Computed values

Rb$_2$Au$_3$Sn$_2$ (P2$_1$/c, monoclinic)
functional: r2SCAN
electronic density of states at the Fermi level N(E$_F$): 0.32 per eV per atom